polonium(12-32) surface (space group Pm-3m) by r2SCAN+rVV10 => surface formation energy 0.38 J m⁻²
gold dioxide(100) surface (space group P4$_2$/mnm) by r²SCAN => surface formation energy 1.12 J m⁻²